First-principles data

- WO₃ (amorphous), reaction W-O + H2O → W-OH + H-O of one molecule with one W-O bond, lowest-lying among such bonds considered: r²SCAN+rVV10 (remark: this method missed its lab check on reaction energies; a learned potential made the glass; its cells are open ones, with large voids; the search is unsure in glasses with a metal) energy change on reaction, starting from the free gas and the gas-free glass (negative when favoured) -1.32 eV
- the reaction Ni(C2H4)Cl* → NiCl* + C2H4* on Al-terminated NiAl(100): rev-vdW-DF2 (remark: this method puts whole depositions too far uphill) reaction energy at infinite separation of the adsorbed species -0.24 eV
- the reaction SiH2I2* → SiH2I* + I* on Mo/Si-terminated tetragonal MoSi2(110): rev-vdW-DF2 (remark: not checked against measurements) reaction energy at infinite separation of the adsorbed species -0.01 eV
- SiH₃SiH₂SiH₂–H bond-breaking step Si₃H₈* → SiH₃SiH₂SiH₂* + H* on Ni-terminated δ-Ni₂Si(100) (b < a < c) with 13.4 Si nm⁻² preadsorbed, supercell area of 1.05 nm²: optB88-vdW//rev-vdW-DF2 (remark: not checked against measurements; the surface itself rearranges) reaction energy at infinite separation of the adsorbed species -1.22 eV